Simulation summary

Compound & Case & Method & Remark & Result \\
\hline
gaseous InH2Et & name: ethyldihydridoindium & binary-encounter-Bethe (BEB) theory on G0W0 levels//ωB97X-D3(BJ) & not checked against measurements & total cross section for ionization by electron impact at 10 eV 0.0923 Å²; total cross section for ionization by electron impact at 12 eV 0.675 Å²; total cross section for ionization by electron impact at 15 eV 2.01 Å²; total cross section for ionization by electron impact at 20 eV 4.64 Å²; total cross section for ionization by electron impact at 30 eV 8.21 Å²; total cross section for ionization by electron impact at 50 eV 11.0 Å² \\
gaseous InH2(hmds) & name: (bis(trimethylsilyl)amido)dihydridoindium & binary-encounter-Bethe (BEB) theory on G0W0 levels//ωB97X-D3(BJ) & not checked against measurements & total cross section for ionization by electron impact at 10 eV 0.236 Å²; total cross section for ionization by electron impact at 12 eV 1.41 Å²; total cross section for ionization by electron impact at 15 eV 5.04 Å²; total cross section for ionization by electron impact at 20 eV 13.1 Å²; total cross section for ionization by electron impact at 30 eV 24.0 Å²; total cross section for ionization by electron impact at 50 eV 32.3 Å² \\
gaseous YH(OMe)2 & name: hydridodimethoxoyttrium & binary-encounter-Bethe (BEB) theory on G0W0 levels//ωB97X-D3(BJ) & not checked against measurements & total cross section for ionization by electron impact at 10 eV 0.257 Å²; total cross section for ionization by electron impact at 12 eV 1.31 Å²; total cross section for ionization by electron impact at 15 eV 2.98 Å²; total cross section for ionization by electron impact at 20 eV 6.29 Å²; total cross section for ionization by electron impact at 30 eV 10.6 Å²; total cross section for ionization by electron impact at 50 eV 14.4 Å² \\
gaseous V(NtBu)H3 & name: (tert-butylimido)trihydridovanadium & binary-encounter-Bethe (BEB) theory on Hartree-Fock orbitals with an ωB97M-V threshold & not checked against measurements; its ionization threshold is unsure & total cross section for ionization by electron impact at 10 eV 0.00390 Å²; total cross section for ionization by electron impact at 12 eV 0.428 Å²; total cross section for ionization by electron impact at 15 eV 1.92 Å²; total cross section for ionization by electron impact at 20 eV 5.69 Å²; total cross section for ionization by electron impact at 30 eV 11.2 Å²; total cross section for ionization by electron impact at 50 eV 15.8 Å² \\
gaseous Cu(acac) & name: (acetylacetonato)copper & binary-encounter-Bethe (BEB) theory on Hartree-Fock orbitals with an ωB97M-V threshold & not checked against measurements; its ionization threshold is unsure & total cross section for ionization by electron impact at 10 eV 0.331 Å² \\
gaseous Ru(allyl)Cl(CO)2 & name: (allyl)dicarbonylchlororuthenium & binary-encounter-Bethe (BEB) theory on G0W0 levels//ωB97X-D3(BJ) & not checked against measurements & total cross section for ionization by electron impact at 10 eV 0.292 Å²; total cross section for ionization by electron impact at 12 eV 1.51 Å²; total cross section for ionization by electron impact at 15 eV 4.01 Å²; total cross section for ionization by electron impact at 20 eV 8.73 Å²; total cross section for ionization by electron impact at 30 eV 16.0 Å²; total cross section for ionization by electron impact at 50 eV 21.9 Å² \\
gaseous AlCl2(hmds) & name: (bis(trimethylsilyl)amido)dichloroaluminium & binary-encounter-Bethe (BEB) theory on Hartree-Fock orbitals with an ωB97M-V threshold & not checked against measurements & total cross section for ionization by electron impact at 10 eV 0.136 Å²; total cross section for ionization by electron impact at 12 eV 0.491 Å²; total cross section for ionization by electron impact at 15 eV 3.03 Å²; total cross section for ionization by electron impact at 20 eV 10.9 Å²; total cross section for ionization by electron impact at 30 eV 22.0 Å²; total cross section for ionization by electron impact at 50 eV 31.0 Å² \\
gaseous Hf(OMe)3(SMe) & name: (methanethiolato)trimethoxohafnium & binary-encounter-Bethe (BEB) theory on G0W0 levels//ωB97X-D3(BJ) & not checked against measurements & total cross section for ionization by electron impact at 10 eV 0.393 Å²; total cross section for ionization by electron impact at 12 eV 1.76 Å²; total cross section for ionization by electron impact at 15 eV 4.53 Å²; total cross section for ionization by electron impact at 20 eV 10.3 Å²; total cross section for ionization by electron impact at 30 eV 18.5 Å²; total cross section for ionization by electron impact at 50 eV 25.1 Å² \\
gaseous YCp2H & name: bis(cyclopentadienyl)hydridoyttrium & binary-encounter-Bethe (BEB) theory on G0W0 levels//ωB97X-D3(BJ) & not checked against measurements & total cross section for ionization by electron impact at 10 eV 1.23 Å²; total cross section for ionization by electron impact at 12 eV 3.25 Å²; total cross section for ionization by electron impact at 15 eV 6.79 Å²; total cross section for ionization by electron impact at 20 eV 13.0 Å²; total cross section for ionization by electron impact at 30 eV 21.7 Å²; total cross section for ionization by electron impact at 50 eV 28.3 Å² \\
gaseous PH(NHMe)2 & name: bis(methylamino)phosphine & binary-encounter-Bethe (BEB) theory on G0W0 levels//ωB97X-D3(BJ) & not checked against measurements & total cross section for ionization by electron impact at 10 eV 0.311 Å²; total cross section for ionization by electron impact at 12 eV 1.22 Å²; total cross section for ionization by electron impact at 15 eV 2.73 Å²; total cross section for ionization by electron impact at 20 eV 6.11 Å²; total cross section for ionization by electron impact at 30 eV 11.0 Å²; total cross section for ionization by electron impact at 50 eV 14.9 Å² \\
gaseous MoCl5(OMe2) & name: pentachloro(dimethyl ether)molybdenum & binary-encounter-Bethe (BEB) theory on Hartree-Fock orbitals with an ωB97M-V threshold & not checked against measurements; its ionization threshold is unsure & total cross section for ionization by electron impact at 10 eV 0.0680 Å²; total cross section for ionization by electron impact at 12 eV 0.290 Å²; total cross section for ionization by electron impact at 15 eV 2.53 Å² \\
gaseous Sn(OH)(dmap) & name: (1-dimethylamino-2-propoxo)(hydroxo)tin & binary-encounter-Bethe (BEB) theory on G0W0 levels//ωB97X-D3(BJ) & not checked against measurements & total cross section for ionization by electron impact at 10 eV 0.406 Å²; total cross section for ionization by electron impact at 12 eV 1.46 Å²; total cross section for ionization by electron impact at 15 eV 3.90 Å²; total cross section for ionization by electron impact at 20 eV 9.22 Å²; total cross section for ionization by electron impact at 30 eV 17.0 Å²; total cross section for ionization by electron impact at 50 eV 23.4 Å² \\
gaseous Mo(NtBu)2(NH2)2 & name: diamidobis(tert-butylimido)molybdenum & binary-encounter-Bethe (BEB) theory on G0W0 levels//ωB97X-D3(BJ) & not checked against measurements & total cross section for ionization by electron impact at 10 eV 0.767 Å²; total cross section for ionization by electron impact at 12 eV 2.33 Å²; total cross section for ionization by electron impact at 15 eV 6.60 Å²; total cross section for ionization by electron impact at 20 eV 15.6 Å²; total cross section for ionization by electron impact at 30 eV 28.1 Å²; total cross section for ionization by electron impact at 50 eV 38.1 Å² \\
gaseous SiMeI3 & name: triiodo(methyl)silane & binary-encounter-Bethe (BEB) theory on G0W0 levels//ωB97X-D3(BJ) & not checked against measurements & total cross section for ionization by electron impact at 10 eV 0.189 Å²; total cross section for ionization by electron impact at 12 eV 2.38 Å²; total cross section for ionization by electron impact at 15 eV 6.52 Å²; total cross section for ionization by electron impact at 20 eV 12.3 Å²; total cross section for ionization by electron impact at 30 eV 19.1 Å²; total cross section for ionization by electron impact at 50 eV 22.8 Å² \\
gaseous Sn(NH2)2 & name: diamidotin & binary-encounter-Bethe (BEB) theory on G0W0 levels//ωB97X-D3(BJ) & not checked against measurements & total cross section for ionization by electron impact at 10 eV 0.325 Å²; total cross section for ionization by electron impact at 12 eV 1.31 Å²; total cross section for ionization by electron impact at 15 eV 2.76 Å²; total cross section for ionization by electron impact at 20 eV 5.09 Å²; total cross section for ionization by electron impact at 30 eV 8.03 Å²; total cross section for ionization by electron impact at 50 eV 10.1 Å² \\
gaseous GeH3Ph & name: phenylgermane & binary-encounter-Bethe (BEB) theory on G0W0 levels//ωB97X-D3(BJ) & not checked against measurements & total cross section for ionization by electron impact at 10 eV 0.229 Å²; total cross section for ionization by electron impact at 12 eV 1.02 Å²; total cross section for ionization by electron impact at 15 eV 3.37 Å²; total cross section for ionization by electron impact at 20 eV 7.64 Å²; total cross section for ionization by electron impact at 30 eV 13.7 Å²; total cross section for ionization by electron impact at 50 eV 18.1 Å² \\
gaseous TeCl(OSiMe3) & name: chloro(trimethylsiloxo)tellurium & binary-encounter-Bethe (BEB) theory on G0W0 levels//ωB97X-D3(BJ) & not checked against measurements & total cross section for ionization by electron impact at 10 eV 0.510 Å²; total cross section for ionization by electron impact at 12 eV 1.32 Å²; total cross section for ionization by electron impact at 15 eV 3.97 Å²; total cross section for ionization by electron impact at 20 eV 9.47 Å²; total cross section for ionization by electron impact at 30 eV 16.8 Å²; total cross section for ionization by electron impact at 50 eV 22.3 Å² \\
gaseous TiMeCl2 & name: dichloro(methyl)titanium & binary-encounter-Bethe (BEB) theory on G0W0 levels//ωB97X-D3(BJ) & not checked against measurements & total cross section for ionization by electron impact at 10 eV 0.0426 Å²; total cross section for ionization by electron impact at 12 eV 0.272 Å²; total cross section for ionization by electron impact at 15 eV 2.13 Å²; total cross section for ionization by electron impact at 20 eV 5.56 Å²; total cross section for ionization by electron impact at 30 eV 9.93 Å²; total cross section for ionization by electron impact at 50 eV 13.2 Å² \\
gaseous ZnH(SiMe3) & name: hydrido(trimethylsilyl)zinc & binary-encounter-Bethe (BEB) theory on G0W0 levels//ωB97X-D3(BJ) & not checked against measurements & total cross section for ionization by electron impact at 10 eV 0.309 Å²; total cross section for ionization by electron impact at 12 eV 1.08 Å²; total cross section for ionization by electron impact at 15 eV 3.00 Å²; total cross section for ionization by electron impact at 20 eV 7.06 Å²; total cross section for ionization by electron impact at 30 eV 12.5 Å²; total cross section for ionization by electron impact at 50 eV 16.4 Å² \\
gaseous Zr(OMe)4(OH2) & name: aquatetramethoxozirconium & binary-encounter-Bethe (BEB) theory on G0W0 levels//ωB97X-D3(BJ) & not checked against measurements & total cross section for ionization by electron impact at 10 eV 0.0323 Å²; total cross section for ionization by electron impact at 12 eV 1.18 Å²; total cross section for ionization by electron impact at 15 eV 3.40 Å²; total cross section for ionization by electron impact at 20 eV 9.09 Å²; total cross section for ionization by electron impact at 30 eV 17.4 Å²; total cross section for ionization by electron impact at 50 eV 24.9 Å² \\
gaseous TiEt4 & name: tetraethyltitanium & binary-encounter-Bethe (BEB) theory on G0W0 levels//ωB97X-D3(BJ) & not checked against measurements & total cross section for ionization by electron impact at 10 eV 0.557 Å²; total cross section for ionization by electron impact at 12 eV 1.70 Å²; total cross section for ionization by electron impact at 15 eV 4.97 Å²; total cross section for ionization by electron impact at 20 eV 11.9 Å²; total cross section for ionization by electron impact at 30 eV 21.6 Å²; total cross section for ionization by electron impact at 50 eV 28.8 Å² \\
gaseous MoOF & name: fluorooxomolybdenum & binary-encounter-Bethe (BEB) theory on G0W0 levels//ωB97X-D3(BJ) & not checked against measurements & total cross section for ionization by electron impact at 10 eV 0.133 Å²; total cross section for ionization by electron impact at 12 eV 0.469 Å²; total cross section for ionization by electron impact at 15 eV 1.18 Å²; total cross section for ionization by electron impact at 20 eV 2.80 Å²; total cross section for ionization by electron impact at 30 eV 4.98 Å²; total cross section for ionization by electron impact at 50 eV 6.90 Å² \\
gaseous P(SMe)3 & name: tris(methanethiolato)phosphine & binary-encounter-Bethe (BEB) theory on Hartree-Fock orbitals with an ωB97M-V threshold & not checked against measurements & total cross section for ionization by electron impact at 10 eV 0.581 Å²; total cross section for ionization by electron impact at 12 eV 2.04 Å²; total cross section for ionization by electron impact at 15 eV 4.85 Å²; total cross section for ionization by electron impact at 20 eV 10.1 Å²; total cross section for ionization by electron impact at 30 eV 17.2 Å²; total cross section for ionization by electron impact at 50 eV 22.4 Å² \\
gaseous GeH(SiH3) & name: hydrido(silyl)germanium & binary-encounter-Bethe (BEB) theory on G0W0 levels//ωB97X-D3(BJ) & not checked against measurements & total cross section for ionization by electron impact at 10 eV 0.340 Å²; total cross section for ionization by electron impact at 12 eV 1.14 Å²; total cross section for ionization by electron impact at 15 eV 2.87 Å²; total cross section for ionization by electron impact at 20 eV 5.41 Å²; total cross section for ionization by electron impact at 30 eV 8.36 Å²; total cross section for ionization by electron impact at 50 eV 9.73 Å² \\
gaseous MoCl4(NH2) & name: amidotetrachloromolybdenum & binary-encounter-Bethe (BEB) theory on G0W0 levels//ωB97X-D3(BJ) & not checked against measurements & total cross section for ionization by electron impact at 10 eV 0.0342 Å²; total cross section for ionization by electron impact at 12 eV 0.553 Å²; total cross section for ionization by electron impact at 15 eV 3.40 Å²; total cross section for ionization by electron impact at 20 eV 8.69 Å²; total cross section for ionization by electron impact at 30 eV 15.5 Å²; total cross section for ionization by electron impact at 50 eV 20.7 Å² \\
gaseous In(SH)2 & name: bis(sulfanyl)indium & binary-encounter-Bethe (BEB) theory on G0W0 levels//ωB97X-D3(BJ) & not checked against measurements & total cross section for ionization by electron impact at 10 eV 0.333 Å²; total cross section for ionization by electron impact at 12 eV 1.56 Å²; total cross section for ionization by electron impact at 15 eV 3.70 Å²; total cross section for ionization by electron impact at 20 eV 6.84 Å²; total cross section for ionization by electron impact at 30 eV 10.5 Å²; total cross section for ionization by electron impact at 50 eV 13.1 Å² \\
gaseous SnH(NMe2) & name: (dimethylamido)hydridotin & binary-encounter-Bethe (BEB) theory on G0W0 levels//ωB97X-D3(BJ) & not checked against measurements & total cross section for ionization by electron impact at 10 eV 0.659 Å²; total cross section for ionization by electron impact at 12 eV 1.66 Å²; total cross section for ionization by electron impact at 15 eV 3.34 Å²; total cross section for ionization by electron impact at 20 eV 6.52 Å²; total cross section for ionization by electron impact at 30 eV 10.6 Å²; total cross section for ionization by electron impact at 50 eV 13.4 Å² \\
gaseous Si(GeH3)(OMe)3 & name: (germyl)trimethoxysilane & binary-encounter-Bethe (BEB) theory on G0W0 levels//ωB97X-D3(BJ) & not checked against measurements & total cross section for ionization by electron impact at 10 eV 0.00544 Å²; total cross section for ionization by electron impact at 12 eV 0.429 Å²; total cross section for ionization by electron impact at 15 eV 2.64 Å²; total cross section for ionization by electron impact at 20 eV 7.29 Å²; total cross section for ionization by electron impact at 30 eV 14.3 Å²; total cross section for ionization by electron impact at 50 eV 20.2 Å² \\
gaseous CH2OH & name: hydroxymethyl radical & binary-encounter-Bethe (BEB) theory on G0W0 levels//ωB97X-D3(BJ) & not checked against measurements & total cross section for ionization by electron impact at 10 eV 0.168 Å²; total cross section for ionization by electron impact at 12 eV 0.336 Å²; total cross section for ionization by electron impact at 15 eV 0.669 Å²; total cross section for ionization by electron impact at 20 eV 1.55 Å²; total cross section for ionization by electron impact at 30 eV 3.06 Å²; total cross section for ionization by electron impact at 50 eV 4.44 Å² \\
gaseous SnHCl2 & name: dichlorohydridotin & binary-encounter-Bethe (BEB) theory on G0W0 levels//ωB97X-D3(BJ) & not checked against measurements & total cross section for ionization by electron impact at 10 eV 0.0595 Å²; total cross section for ionization by electron impact at 12 eV 0.339 Å²; total cross section for ionization by electron impact at 15 eV 2.13 Å²; total cross section for ionization by electron impact at 20 eV 5.13 Å²; total cross section for ionization by electron impact at 30 eV 8.81 Å²; total cross section for ionization by electron impact at 50 eV 11.3 Å² \\
gaseous AlMe2(iBu) & name: isobutyldimethylaluminium & binary-encounter-Bethe (BEB) theory on G0W0 levels//ωB97X-D3(BJ) & not checked against measurements & total cross section for ionization by electron impact at 10 eV 0.0850 Å²; total cross section for ionization by electron impact at 12 eV 0.746 Å²; total cross section for ionization by electron impact at 15 eV 3.15 Å²; total cross section for ionization by electron impact at 20 eV 8.46 Å²; total cross section for ionization by electron impact at 30 eV 15.7 Å²; total cross section for ionization by electron impact at 50 eV 21.1 Å² \\
gaseous AsH2(NHtBu) & name: (tert-butylamino)arsine & binary-encounter-Bethe (BEB) theory on G0W0 levels//ωB97X-D3(BJ) & not checked against measurements & total cross section for ionization by electron impact at 10 eV 0.195 Å²; total cross section for ionization by electron impact at 12 eV 0.903 Å²; total cross section for ionization by electron impact at 15 eV 2.98 Å²; total cross section for ionization by electron impact at 20 eV 7.41 Å²; total cross section for ionization by electron impact at 30 eV 13.7 Å²; total cross section for ionization by electron impact at 50 eV 18.4 Å² \\